r2SCAN+U gives rutile MnF2 (space group P42/mnm) an electrons per atom (filled shells, Mn 3d) of 5.1, a band centre from the valence band top (filled shells, Mn 3d) of -1.73 eV, an electrons per atom (filled shells, F 2p) of 5.8 and a band centre from the valence band top (filled shells, F 2p) of -4.50 eV.

r²SCAN gives Ti2CoNiPt2Zn2 (space group No. 115) a resistivity times mean free path along worst axis of 14.5 ×10⁻¹⁶ Ω m².

r²SCAN predicts that Zr6InSb2 (space group No. 189) has a colour CIELAB (L*) of 75, a colour CIELAB (a*) of 11, a colour CIELAB (b*) of 4 and a colour CIELAB (C*) of 12.

r2SCAN+U predicts that Tutton salt Tl2Mn(SeO4)2·6H2O has a volume of 12 Å³ per atom.

r²SCAN gives YMgZn (space group No. 62) a field gradient Vzz (Zn) of -1.20 ×10²¹ V/m², a field gradient's asymmetry (Zn) of 1, a quadrupole coupling size (Zn) of 3.55 MHz and a highest NQR line (Zn) of 0.939 MHz.

r²SCAN gives Pd3InAl (space group P21/m) a colour CIELAB (L*) of 79, a colour CIELAB (a*) of 1, a colour CIELAB (b*) of 4 and a colour CIELAB (C*) of 5.

r²SCAN gives Ca3Ag4Ga4 (space group No. 71) a mean Bader charge (Ca) of 1.39 e, a mean Bader charge (Ag) of -0.65 e and a mean Bader charge (Ga) of -0.40 e.

r²SCAN gives ZnSn (space group P63/mmc) an energy of formation of 0.1 eV per atom.